Crystal; Symmetry; Case; Functional; Result
Nb2TaC3; P-3m1, #164; (10-10) surface, 10.9 Å thin film; GGA-PBEsol; mean density of states in a window of roughly ±0.2 eV centred on E_F 0.381 states/eV per atom
RuWO4; -; (100) slab, thickness ≈ 10 Å, indexed as {110} in the underlying tetragonal cell, S substituted for the outermost O; DFT-LDA; "mean density of states in a window of roughly ±0.2 eV centred on E_F 0.446 states/eV per atom; electron spin polarization in an energy window around E_F 2.27 %; maximum atom-resolved spin moment 0.529 μ_B"
Al4Ni3Pt; Cmmm, #65; -; GGA-PBEsol; mean density of states in a window of roughly ±0.2 eV centred on E_F 0.372 states/eV per atom
Pt2Si; I4/mmm; (100) surface, 9.8 Å film; GGA-PBEsol; mean density of states in a window of roughly ±0.2 eV centred on E_F 0.417 states/eV per atom